Simulation summary

silver bismuth sulfide (space group R-3m) was studied in derived from a calculation of effective masses (r2SCAN on HSE06's structure, without spin-orbit coupling), where its electron Fermi surface complexity factor equals 2.2. Within derived from a calculation of effective masses (r2SCAN on HSE06's structure, without spin-orbit coupling), Ba2PdTiO6 (space group Fm-3m) is found to have an electron Fermi surface complexity factor of 30.9. ScKTe2 (space group R-3m) was studied in derived from a calculation of effective masses (r2SCAN on HSE06's structure, without spin-orbit coupling), where its electron Fermi surface complexity factor equals 5.0.